Cu2ZnAl in P4/mmm, tetragonal was studied in r2SCAN, where its maximum ρλ over the transport axes equals 9.94 ×10⁻¹⁶ Ω m².
Sr3Ga2SbO9 in P-3m1, trigonal was studied in r2SCAN, where its maximum ρλ over the transport axes equals 798 ×10⁻¹⁶ Ω m².
Ni6GeS2 in I4mm, tetragonal was studied in r2SCAN, where its maximum ρλ over the transport axes equals 129 ×10⁻¹⁶ Ω m² and its transport spin polarization Pt equals 2 %.
Within r2SCAN, Ti2BiS in R3m is found to have a maximum ρλ over the transport axes of 14.8 ×10⁻¹⁶ Ω m².